Computed values

According to r²SCAN+rVV10, hexagonal Cu3Ni2Zr [P6/mmm] has a mean density of states in a window of roughly ±0.2 eV centred on EF of 0.503 states/eV per atom.
At the MS-PBEl level, orthorhombic ZnRh2Pt [Cmmm] shows a mean density of states in a window of roughly ±0.2 eV centred on EF of 0.854 states/eV per atom and a Fermi-surface average of vF of 4.554 10⁵ m/s.
At the HISS level, tetragonal NbTa2Si2 [P4/mbm] shows a mean density of states in a window of roughly ±0.2 eV centred on EF of 0.418 states/eV per atom.
According to WC, cubic V2BaKO6 [Fm-3m] has a mean density of states in a window of roughly ±0.2 eV centred on EF of 0.221 states/eV per atom.
At the DFT-LDA level, monoclinic AgW7 [C2/m] shows a mean density of states in a window of roughly ±0.2 eV centred on EF of 0.507 states/eV per atom.
According to HSE06 hybrid DFT, orthorhombic AlCuMg [Imma] (at 10 GPa) has a mean density of states in a window of roughly ±0.2 eV centred on EF of 0.184 states/eV per atom.
According to r²SCAN-L, trigonal ZrHfS2Te2 [P-3m1] (+0.5% biaxial strain in the (0001) plane) has a mean density of states in a window of roughly ±0.2 eV centred on EF of 0.285 states/eV per atom.
At the r²SCAN+SOC level, Zr4In2CO [P-3m1] shows a mean density of states in a window of roughly ±0.2 eV centred on EF of 0.480 states/eV per atom.
At the DFT-LDA level, tetragonal Ga3Nb [I4/mmm] (+1.6% uniaxial strain along [001], other dimensions held) shows a mean density of states in a window of roughly ±0.2 eV centred on EF of 0.176 states/eV per atom and a Fermi-surface average of vF of 3.404 10⁵ m/s.
At the r2SCAN meta-GGA level, tetragonal BiTeO [I4/mmm] (on the lattice of BiSeO) shows a mean density of states in a window of roughly ±0.2 eV centred on EF of 0.068 states/eV per atom.
According to DFT (PBEsol), V2Al3 [P4/m] has a mean density of states in a window of roughly ±0.2 eV centred on EF of 0.693 states/eV per atom, a Voigt–Reuss–Hill shear modulus of 79.99 GPa, a polycrystalline Young's modulus (Hill) of 201.9 GPa, an elastic constant C11 of 234.9 GPa, an elastic constant C12 of 78.54 GPa and an elastic constant C13 of 113.4 GPa.
According to rVV10, tetragonal RhZrHf2 [P4/mmm] (-0.8% uniaxial strain along [110]) has a mean density of states in a window of roughly ±0.2 eV centred on EF of 0.982 states/eV per atom, a Fermi-surface average of vF of 3.338 10⁵ m/s, an elastic strain energy of 0.522 meV per atom and a uniaxial normal stress (compression negative) of -0.999 GPa.